| Formula | Symmetry | System | Theory | Remark | Result |
|---|---|---|---|---|---|
| Cu2Zn0.75Mg0.25SiSe4 | Pmn21 | random substitutional alloy | r²SCAN | - | mean Zn–Se NN distance 2.48 Å; mean Mg–Se NN distance 2.58 Å |
| Au0.278Bi1.722Se3 | R-3m | random substitutional alloy | r2SCAN+rVV10 | Its Au was calculated without spin, though such an ion may have a moment. In our three tests the state with spin was the lower, so these values may be a wrong state's | mean Bi–Se NN distance 2.97 Å; mean Au–Se NN distance 2.77 Å |
| Cu2.688Ag0.312PS4 | Pmn21 | random substitutional alloy | r²SCAN | - | mean Ag–S NN distance 2.49 Å; mean Cu–S NN distance 2.29 Å |
| Ir0.25Pb0.75O2 | P42/mnm | random substitutional alloy | r²SCAN | - | mean Pb–O NN distance 2.19 Å; mean Ir–O NN distance 2.00 Å |
| Zn0.125Cd0.875GeP2 | I-42d | random substitutional alloy | r²SCAN | - | mean Cd–P NN distance 2.56 Å; mean Zn–P NN distance 2.41 Å |
| Mn2.3Ti0.7AlC | Pm-3m | random substitutional alloy | r²SCAN | - | mean Ti–C NN distance 2.07 Å; mean Mn–C NN distance 1.99 Å |
| MgSi0.75Ge0.25As2 | I-42d | random substitutional alloy | r²SCAN | - | mean Ge–As NN distance 2.43 Å; mean Si–As NN distance 2.36 Å |
| V0.062Ge0.938S | Pnma | random substitutional alloy | r2SCAN+rVV10 | - | mean Ge–S NN distance 2.43 Å; mean V–S NN distance 2.46 Å |
| Zr2Si0.75Ni0.25 | I4/mcm | random substitutional alloy | r²SCAN | - | mean Zr–Si NN distance 2.82 Å; mean Zr–Ni NN distance 2.80 Å; mean separation between nearest-neighbor silicon atoms 2.69 Å; mean Si–Ni NN distance 2.63 Å; mean separation between nearest-neighbor nickel atoms 2.52 Å |
| Pb0.244Sr0.756Se | Fm-3m | random alloy | r2SCAN+rVV10 | - | mean Pb–Se NN distance 3.11 Å; mean Sr–Se NN distance 3.11 Å |
| In0.5Ti1.5O3 | R-3c | random substitutional alloy | r2SCAN+U | - | mean Ti–O NN distance 2.08 Å; mean In–O NN distance 2.18 Å |
| Y0.25Nb0.75B2 | P6/mmm | random substitutional alloy | r²SCAN | - | mean Nb–B NN distance 2.49 Å; mean Y–B NN distance 2.54 Å |
| Ga0.75In0.25N | P63mc | random substitutional alloy | r²SCAN | - | mean In–N NN distance 2.13 Å; mean Ga–N NN distance 1.96 Å |
| PbS0.514Te0.486 | Fm-3m | random substitutional alloy | r2SCAN+rVV10 | - | mean Pb–Te NN distance 3.21 Å; mean Pb–S NN distance 3.04 Å |
| S0.133Te0.867 | P3121 | random substitutional alloy | r2SCAN+rVV10 | - | mean separation between nearest-neighbor tellurium atoms 2.84 Å; mean Te–S NN distance 2.50 Å; mean separation between nearest-neighbor sulfur atoms 2.05 Å |
| Mo0.143Zr0.857S2 | P-3m1 | random substitutional alloy | r2SCAN+rVV10 | - | mean Zr–S NN distance 2.56 Å; mean Mo–S NN distance 2.48 Å |